DFT results

| compound | case | functional | remark | energy of solution of aluminum from corundum and H₂O, forming monoclinic ZrO₂ [eV per Al] |
|---|---|---|---|---|
| a free-standing (-111) film of 6 cation layers cut from monoclinic (P21/c) ZrO2 | with 2 H2O taken up on each face, doped with 1 Al for Zr and 1 interstitial H per 44 Å² cell, dopants in the outermost cation layer | LDA on r2SCAN+rVV10 geometries | not checked against measurements | -0.099 |